Simulation summary

compound & system & method & remark & result \\
\hline
amorphous In-Zn mixed oxide with a molar In-to-Zn ratio of 1:1 & In atom (with a share of the trapped electrons; neighbours O at 2.10, 2.20, 2.27 and 2.43 Å; nearest metal Zn at 2.65 Å; 2.84 Å from the defect) at interstitial H (charge -1; as a hydroxyl; nearest metals Zn at 2.3 Å, In at 2.5 Å, In at 2.6 Å, In at 2.8 Å and In at 2.8 Å) & LAK on r²SCAN geometries & such values missed their lab check, which had only other elements; a learned potential made the glass; metals trap two of the electrons, and in HSE06 such forms are almost never as stable as charge +1; includes a lasting rearrangement of the glass & C_Q (e²qQ/h) of ¹¹⁵In -376 MHz; electric-field-gradient (EFG) asymmetry η 0.38 \\
amorphous InGaZnO4 & In atom (bonded to 6 O; to 5 O without the defect; 3.73 Å from the defect) at interstitial H (charge +1; as a hydroxyl; nearest metals Ga at 2.4 Å, Zn at 2.4 Å, Zn at 2.5 Å, Zn at 2.8 Å and Ga at 2.9 Å) & r2SCAN & such values missed their lab check, which had only other elements; a learned potential made the glass & C_Q (e²qQ/h) of ¹¹⁵In 316 MHz; electric-field-gradient (EFG) asymmetry η 0.68 \\
amorphous phase of In-Ga-Zn-O with 4:1:1 cation stoichiometry & In atom (neighbours O at 2.14, 2.18, 2.18, 2.24 and 2.36 Å; H at 1.89 Å; nearest metal Zn at 3.14 Å; 1.89 Å from the defect) at interstitial H (charge -1; as H on metal; nearest metals In at 1.9 Å, Zn at 2.0 Å, In at 2.0 Å, Ga at 3.2 Å and In at 3.5 Å) & r2SCAN & such values missed their lab check, which had only other elements; a learned potential made the glass; usually not the lowest form at this charge & C_Q (e²qQ/h) of ¹¹⁵In -183 MHz; electric-field-gradient (EFG) asymmetry η 0.84 \\
amorphous phase of In-Ga-Zn-O with 10:1:1 cation stoichiometry & In atom (bonded to 6 O at 2.18 to 2.30 Å), defect-free quenched configuration #4 & r²SCAN with semicore states & such values missed their lab check, which had only other elements; a learned potential made the glass & C_Q (e²qQ/h) of ¹¹⁵In 213 MHz \\
amorphous In-Ga oxide (In:Ga = 3:1) & In atom (bonded to 6 O at 2.05 to 2.44 Å), defect-free, quenched sample 1 & HSE06 on r²SCAN geometries & such values missed their lab check, which had only other elements; a learned potential made the glass & C_Q (e²qQ/h) of ¹¹⁵In -308 MHz \\
amorphous In-Ga oxide (In:Ga = 1:1) & In atom (bonded to 5 O; 3.85 Å from the defect) at an O vacancy (charge 0; the missing O was bonded to 2 In and 1 Ga; nearest metals Ga at 1.5 Å, In at 1.7 Å, In at 2.7 Å, Ga at 3.1 Å and Ga at 3.2 Å) & r2SCAN & such values missed their lab check, which had only other elements; a learned potential made the glass & C_Q (e²qQ/h) of ¹¹⁵In -188 MHz; electric-field-gradient (EFG) asymmetry η 0.85 \\
amorphous phase of In-Ga-Zn-O with 3:1:2 cation stoichiometry & In atom (bonded to 5 O; 3.84 Å from the defect) at interstitial H (charge -1; as a hydroxyl; nearest metals In at 2.6 Å, In at 2.6 Å, Ga at 2.7 Å, Zn at 2.8 Å and In at 3.1 Å) & HSE06 on r²SCAN geometries & such values missed their lab check, which had only other elements; a learned potential made the glass; it may ionize in a larger cell; metals trap two of the electrons, and in HSE06 such forms are almost never as stable as charge +1 & C_Q (e²qQ/h) of ¹¹⁵In 122 MHz \\
amorphous phase of In-Ga-Zn-O with 5:1:3 cation stoichiometry & In atom (bonded to 5 O at 2.06 to 2.53 Å), defect-free quenched configuration #2 & HSE06 on r²SCAN geometries & such values missed their lab check, which had only other elements; a learned potential made the glass & C_Q (e²qQ/h) of ¹¹⁵In 295 MHz \\
amorphous In-Ga-Zn oxide (In:Ga:Zn = 2:1:2) & In atom (bonded to 6 O; 2.80 Å from the defect) at interstitial H (charge -1; as a hydroxyl; nearest metals Zn at 2.4 Å, Ga at 2.5 Å, Ga at 2.6 Å, In at 2.8 Å and Ga at 2.8 Å) & LAK on r²SCAN geometries & such values missed their lab check, which had only other elements; a learned potential made the glass; the structure isn't a minimum in HSE06; it may ionize in a larger cell; metals trap two of the electrons, and in HSE06 such forms are almost never as stable as charge +1; includes a lasting rearrangement of the glass & C_Q (e²qQ/h) of ¹¹⁵In 184 MHz \\
amorphous In2O3 & In atom (with a share of the trapped electrons; neighbours O at 2.09, 2.14, 2.14 and 2.47 Å; nearest metal In at 3.04 Å; 4.18 Å from the defect) at interstitial H (charge -1; as a hydroxyl; nearest metals In at 2.3 Å, In at 2.6 Å, In at 2.7 Å, In at 2.8 Å and In at 3.0 Å) & HSE06 on r²SCAN geometries & such values missed their lab check, which had only other elements; a learned potential made the glass; it may ionize in a larger cell; metals trap two of the electrons, and in HSE06 such forms are almost never as stable as charge +1; includes a lasting rearrangement of the glass; the sign means little, as η is near 1 & C_Q (e²qQ/h) of ¹¹⁵In -220 MHz; electric-field-gradient (EFG) asymmetry η 0.95 \\
amorphous phase of In-Ga-Zn-O with 2:1:1 cation stoichiometry & In atom (bonded to 5 O at 2.05 to 2.26 Å) (the higher in coupling of 2 such), defect-free quenched configuration #3 & HSE06 on r²SCAN geometries & such values missed their lab check, which had only other elements; a learned potential made the glass & C_Q (e²qQ/h) of ¹¹⁵In 198 MHz \\
amorphous phase of In-Ga-Zn-O with 1:3:2 cation stoichiometry & In atom (bonded to 5 O; 4.00 Å from the defect) at an O vacancy (charge +2; the missing O was bonded to 3 Ga; nearest metals Ga at 1.9 Å, Ga at 1.9 Å, Ga at 2.4 Å, Zn at 2.7 Å and Zn at 3.1 Å) & LAK on r²SCAN geometries & such values missed their lab check, which had only other elements; a learned potential made the glass; the sign means little, as η is near 1 & C_Q (e²qQ/h) of ¹¹⁵In -148 MHz \\
amorphous phase of In-Ga-Zn-O with 1:1:4 cation stoichiometry & In atom (bonded to 5 O; 3.93 Å from the defect) at an O vacancy holding one H (charge -1; as H on metal; the missing O was bonded to 1 In and 3 Zn; nearest metals Ga at 1.5 Å, In at 1.8 Å, Zn at 2.5 Å, Zn at 2.6 Å and Zn at 3.3 Å) & HSE06 on r²SCAN geometries & such values missed their lab check, which had only other elements; a learned potential made the glass; metals trap two of the electrons, and in HSE06 such forms are almost never as stable as charge +1 & C_Q (e²qQ/h) of ¹¹⁵In -188 MHz \\
amorphous phase of In-Ga-Zn-O with 2:1:3 cation stoichiometry & In atom (bonded to 5 O and 1 H; to 6 O without the defect; 2.04 Å from the defect) at an O vacancy holding two H (charge 0; as two H on metals; the missing O was bonded to 1 In, 1 Ga and 2 Zn; nearest metals Ga at 1.9 Å, Zn at 2.1 Å, Zn at 2.1 Å, In at 2.4 Å and Zn at 3.3 Å) & HSE06 on r²SCAN geometries & such values missed their lab check, which had only other elements; a learned potential made the glass & C_Q (e²qQ/h) of ¹¹⁵In 208 MHz \\
amorphous phase of In-Ga-Zn-O with 5:1:6 cation stoichiometry & In atom (bonded to 6 O; to 5 O without the defect; 3.51 Å from the defect) at interstitial H (charge -1; as H on metal; nearest metals In at 1.9 Å, In at 2.0 Å, In at 2.2 Å, Zn at 2.9 Å and In at 3.5 Å) & r2SCAN & such values missed their lab check, which had only other elements; a learned potential made the glass; usually not the lowest form at this charge; includes a lasting rearrangement of the glass; the sign means little, as η is near 1 & C_Q (e²qQ/h) of ¹¹⁵In 112 MHz; electric-field-gradient (EFG) asymmetry η 0.92 \\
amorphous In-Zn mixed oxide with a molar In-to-Zn ratio of 2:1 & In atom (bonded to 4 O; 3.57 Å from the defect) at an O vacancy holding one H (charge +1; as H on metal; the missing O was bonded to 3 In; nearest metals In at 2.0 Å, In at 2.1 Å, In at 2.8 Å, In at 3.3 Å and In at 3.7 Å) & r2SCAN & such values missed their lab check, which had only other elements; a learned potential made the glass & C_Q (e²qQ/h) of ¹¹⁵In -279 MHz; electric-field-gradient (EFG) asymmetry η 0.76 \\
amorphous In-Ga-Zn oxide (In:Ga:Zn = 1:3:6) & In atom (bonded to 4 O at 2.02 to 2.13 Å), defect-free, quenched sample 1 & HSE06 on r²SCAN geometries & such values missed their lab check, which had only other elements; a learned potential made the glass & C_Q (e²qQ/h) of ¹¹⁵In -243 MHz \\
amorphous phase of In-Ga-Zn-O with 4:2:3 cation stoichiometry & In atom (with a share of the trapped electrons; neighbours O at 2.11, 2.13, 2.14, 2.22 and 2.39 Å; nearest metal In at 2.99 Å; 2.27 Å from the defect) at an O vacancy (charge 0; the missing O was bonded to 3 In and 1 Zn; nearest metals In at 1.9 Å, In at 2.2 Å, Zn at 2.3 Å, In at 2.3 Å and Zn at 3.2 Å) & HSE06 on r²SCAN geometries & such values missed their lab check, which had only other elements; a learned potential made the glass; it may ionize in a larger cell; the sign means little, as η is near 1 & C_Q (e²qQ/h) of ¹¹⁵In 106 MHz; electric-field-gradient (EFG) asymmetry η 0.84 \\
amorphous In-Ga-Zn oxide (In:Ga:Zn = 1:1:2) & In atom (bonded to 5 O and 1 H; to 6 O without the defect; 2.02 Å from the defect) at an O vacancy holding one H (charge -1; as H on metal; the missing O was bonded to 2 In and 2 Zn; nearest metals In at 1.7 Å, Zn at 1.9 Å, Zn at 2.0 Å, Zn at 2.6 Å and Zn at 3.3 Å) & HSE06 on r²SCAN geometries & such values missed their lab check, which had only other elements; a learned potential made the glass; it may ionize in a larger cell; metals trap two of the electrons, and in HSE06 such forms are almost never as stable as charge +1; includes a lasting rearrangement of the glass & C_Q (e²qQ/h) of ¹¹⁵In 208 MHz \\
amorphous phase of In-Ga-Zn-O with 3:1:1 cation stoichiometry & In atom (bonded to 6 O; 3.65 Å from the defect) at an O vacancy (charge 0; the missing O was bonded to 2 In, 1 Ga and 1 Zn; nearest metals In at 1.4 Å, Ga at 1.7 Å, Zn at 2.5 Å, In at 2.5 Å and In at 3.7 Å) & r2SCAN & such values missed their lab check, which had only other elements; a learned potential made the glass & C_Q (e²qQ/h) of ¹¹⁵In 103 MHz; electric-field-gradient (EFG) asymmetry η 0.64 \\
amorphous In-Ga-Zn oxide (In:Ga:Zn = 2:2:1) & In atom (bonded to 6 O; 3.75 Å from the defect) at interstitial H (charge -1; as H on metal; nearest metals In at 1.7 Å, Ga at 2.5 Å, Ga at 2.6 Å, Zn at 3.2 Å and Ga at 3.3 Å) & r2SCAN & such values missed their lab check, which had only other elements; a learned potential made the glass; usually not the lowest form at this charge; includes a lasting rearrangement of the glass & C_Q (e²qQ/h) of ¹¹⁵In 190 MHz; electric-field-gradient (EFG) asymmetry η 0.49 \\
amorphous In-Ga mixed oxide with a molar In-to-Ga ratio of 1:5 & In atom (bonded to 6 O; 3.26 Å from the defect) at interstitial H (charge +1; as a hydroxyl; nearest metals Ga at 2.3 Å, Ga at 2.4 Å, Ga at 2.5 Å, In at 3.1 Å and In at 3.2 Å) & LAK on r²SCAN geometries & such values missed their lab check, which had only other elements; a learned potential made the glass & C_Q (e²qQ/h) of ¹¹⁵In 75 MHz \\
amorphous phase of In-Ga-Zn-O with 1:2:1 cation stoichiometry & In atom (bonded to 5 O at 2.06 to 2.37 Å), defect-free quenched configuration #2 & HSE06 on r²SCAN geometries & such values missed their lab check, which had only other elements; a learned potential made the glass & C_Q (e²qQ/h) of ¹¹⁵In -261 MHz \\
amorphous phase of In-Ga-Zn-O with 2:3:1 cation stoichiometry & In atom (bonded to 5 O at 2.09 to 2.36 Å), defect-free quenched configuration #1 & LAK on r²SCAN geometries & such values missed their lab check, which had only other elements; a learned potential made the glass & C_Q (e²qQ/h) of ¹¹⁵In 153 MHz \\